When tetragonal ZrVSb (I4/mmm) is calculated with MS0, the density of states within about 0.2 eV of the Fermi level is 0.574 states/eV per atom.
When monoclinic PdHg₂ (C2/m) is calculated with r²SCAN, the density of states within about 0.2 eV of the Fermi level is 0.321 states/eV per atom.
When VB3 (R-3m) (-1.6% uniaxial strain along [1-100]) is calculated with PBEsol, the density of states within about 0.2 eV of the Fermi level is 0.160 states/eV per atom, the energy relative to the unstrained cell is 3.460 meV/atom and the uniaxial stress, positive in tension is -9.083 GPa.
We ran r²SCAN on Ni2CdZnSe4 (I-42m) and found that its density of states within about 0.2 eV of the Fermi level is 0.763 states/eV per atom.
When tetragonal TaV₄W₅ (P4/mmm) is calculated with LDA, the density of states within about 0.2 eV of the Fermi level is 0.779 states/eV per atom.
When Nb2TaMo6 (C2/m) (-3% uniaxial strain along [100]) is calculated with r²SCAN, the density of states within about 0.2 eV of the Fermi level is 0.482 states/eV per atom, the energy relative to the unstrained cell is 11.96 meV/atom and the uniaxial stress, positive in tension is -7.889 GPa.
We ran r²SCAN on hexagonal BaPt₂Si (P6₃/mmc) and found that its density of states within about 0.2 eV of the Fermi level is 0.472 states/eV per atom, its shear modulus (Hill average) is 25.70 GPa, its Young's modulus (Hill average) is 70.26 GPa, its elastic constant C11 is 142.7 GPa, its elastic constant C12 is 86.55 GPa and its elastic constant C13 is 57.84 GPa.
When hexagonal MoCo₃B₂ (P6/mmm) is calculated with r²SCAN, the density of states within about 0.2 eV of the Fermi level is 0.685 states/eV per atom.
When cubic vanadium(IV) oxide (Fm3̄m) is calculated with LDA+U, the density of states within about 0.2 eV of the Fermi level is 0.603 states/eV per atom, the mean Fermi velocity is 1.943 10⁵ m/s, the spin polarisation near the Fermi level is 91.78 % and the largest spin moment on one atom is 1.260 μB.
When Sr2Pt3LiSb4 (P-4m2) is calculated with mBEEF, the density of states within about 0.2 eV of the Fermi level is 0.341 states/eV per atom.
We ran HSE06 on MoCo3Si5 (P3m1) and found that its density of states within about 0.2 eV of the Fermi level is 0.157 states/eV per atom.
When trigonal Nb₄Ta₃Mo₂ (P3̄m1) (at 2 GPa) is calculated with HSEsol+SOC (remark: doubtful), the density of states within about 0.2 eV of the Fermi level is 0.828 states/eV per atom.
When orthorhombic Lu₄AsTe₃ (Cmmm) (at 1.5 GPa) is calculated with LDA, the density of states within about 0.2 eV of the Fermi level is 0.400 states/eV per atom.
When cubic Mn₃Sn (Pm3̄n) is calculated with HSE06 (remark: not the ground state), the density of states within about 0.2 eV of the Fermi level is 0.360 states/eV per atom, the spin polarisation near the Fermi level is 24.59 %, the shear modulus (Hill average) is 32.99 GPa, the Young's modulus (Hill average) is 83.80 GPa, the elastic constant C11 is 132.3 GPa and the elastic constant C12 is 24.92 GPa.
We ran WC on tetragonal SrMnP₂ (I4/mmm) (at 1.5 GPa) and found that its density of states within about 0.2 eV of the Fermi level is 0.874 states/eV per atom and its largest spin moment on one atom is 2.044 μB.
We ran HSEsol on tetragonal La₄O₃ (I4/mmm) and found that its density of states within about 0.2 eV of the Fermi level is 0.462 states/eV per atom.